{"formula": "CdSn2O5", "sg": "Cmcm", "case": "-4.5% biaxial strain in the (001) plane", "xc": "GGA-PBE", "longest center-to-vertex distance in the Cd coordination polyhedron [angstrom]": 2.546, "ε⊥ (normal to the (001) plane) [%]": 4.580}
{"formula": "Pt4Au3", "sg": "R3m", "case": "+3% uniaxial strain along [0001]", "xc": "EAM (force field)", "strain energy [meV atom⁻¹]": 5.834, "uniaxial tensile stress (negative in compression) [GPa]": 3.939}